Computed values

Within DFT (r2SCAN), RuScSi (P-62m, No. 189) is found to have a shear modulus of 108 GPa and a Young's modulus of 267 GPa.